Simulation summary

- monoclinic HfO2 in P21/c, Mg on Hf's site next to Nb on Hf's site, charge 0, spin 1/2, about C1 symmetry, nucleus: O with 1 Mg at 2.17 Å and 2 Hf at 2.17 to 2.23 Å, with the most spin: r2SCAN on HSE06 geometries (remark: this charge is never the stable one) oxygen-17 quadrupole coupling constant (QCC) -13.2 MHz, integrated spin magnetization in the atom's Voronoi volume 0.769 electrons